formula & space group & case & method & remark & result \\
\hline
monoclinic HfO2 & P21/c & Mg on Hf's site next to Si on Hf's site, in its lowest form at each charge & DFT (r2SCAN) & not checked against measurements & relaxation volume (charge -2, Fermi level at the valence band top) 2.4 Å³; relaxation volume (charge -2, Fermi level at the conduction band bottom) 0.7 Å³; slope of the formation energy with tensile biaxial strain in the (001) plane (charge -2, Fermi level at the valence band top) 144 meV/%; slope of the formation energy with tensile strain under uniaxial stress along [100] (charge -2, Fermi level at the valence band top) -23 meV/% \\
4H-silicon carbide & - & (Al$_{Si}$ + O$_{i}$) complex, energetically preferred configuration in each charge state & DFT (r2SCAN) & not checked against measurements & relaxation volume (charge +1, Fermi level at the valence band top) 12.7 Å³; relaxation volume (charge +1, Fermi level at the conduction band bottom) 13.1 Å³; slope of the formation energy with tensile biaxial strain in the (001) plane (charge +1, Fermi level at the valence band top) -323 meV/%; slope of the formation energy with tensile strain under uniaxial stress along [100] (charge +1, Fermi level at the valence band top, minimum over orientations) -146 meV/%; slope of the formation energy with tensile strain under uniaxial stress along [100] (charge +1, Fermi level at the valence band top, maximum over orientations) -95 meV/% \\